Simulation summary

Q: What does GGA-PBEsol give for CrVO4-type GaPO4 (on the lattice of AlPO4)?
A: The Debye temperature ΘD from the average sound velocity is 676.3 K.

Q: What does GGA-PBEsol give for YbI2 in Pnnm?
A: The Debye temperature ΘD from the average sound velocity is 126.2 K.

Task: estimate the MACE-MPA-0 (machine-learned potential) result for Co6FeW in P4/mmm, no. 123 (remark: not the ground state).
Answer: Debye temperature ΘD from the average sound velocity 449.2 K

Task: estimate the PET-OMat-S (machine-learned potential) result for SrGeSe2 in Pmc21.
Answer: Debye temperature ΘD from the average sound velocity 227.1 K

Q: What does HSE give for Al2GaCo in Cmcm, no. 63?
A: The Debye temperature ΘD from the average sound velocity is 439.6 K.

Q: What does PET-OMat-S (machine-learned potential) give for Ga3Al3Mn2 in P2/m, no. 10?
A: The Debye temperature ΘD from the average sound velocity is 423.8 K.

Task: estimate the vdW-DF result for Au2Ba in P6/mmm, no. 191.
Answer: Debye temperature ΘD from the average sound velocity 140.2 K

Q: What does r²SCAN give for AlCuMg2Te4 in I-42m, no. 121?
A: The Debye temperature ΘD from the average sound velocity is 216.2 K.

Q: What does SG4 give for Rb2AsGeH in P21/m?
A: The Debye temperature ΘD from the average sound velocity is 167.3 K.

Task: estimate the GGA-PBEsol result for Mo3Ta5N8 in Amm2, no. 38.
Answer: Debye temperature ΘD from the average sound velocity 577.0 K

Task: estimate the GGA-PBEsol result for CuAl3As2Se2 in P-4m2.
Answer: Debye temperature ΘD from the average sound velocity 331.8 K

Q: What does r²SCAN give for Al6AgNiRh4 in C2/m, no. 12?
A: The Debye temperature ΘD from the average sound velocity is 394.1 K.

Task: estimate the BEEF-vdW result for K2O in Pnma, no. 62.
Answer: Debye temperature ΘD from the average sound velocity 247.8 K

Task: estimate the MACE-MPA-0 (machine-learned potential) result for GaIn3As2Sb2 in Pm, no. 6.
Answer: Debye temperature ΘD from the average sound velocity 200.8 K

Q: What does GGA-PBEsol give for Pt2ScY in P4/mmm, no. 123?
A: The Debye temperature ΘD from the average sound velocity is 237.3 K.

Q: What does r²SCAN give for NaKFrSb in P-3m1, no. 164?
A: The Debye temperature ΘD from the average sound velocity is 130.0 K.